Computed values

Mo(321) with adsorbed CH₃ | RPBE//rev-vdW-DF2 (remark: the same calculation in rev-vdW-DF2 missed its lab check on binding energies) | harmonic free energy of adsorption at 10 Pa (200 °C): -1.15 eV | harmonic free energy of adsorption at 10 Pa (300 °C): -0.91 eV | harmonic free energy of adsorption at 10 Pa (400 °C): -0.68 eV
atomic F adsorbed on Si-terminated C49-TiSi2(021) (axes a < c < b) | rev-vdW-DF2 (remark: this method missed its lab check on binding energies) | harmonic free energy of adsorption at 10 Pa (200 °C): -4.19 eV | harmonic free energy of adsorption at 10 Pa (300 °C): -3.98 eV | harmonic free energy of adsorption at 10 Pa (400 °C): -3.77 eV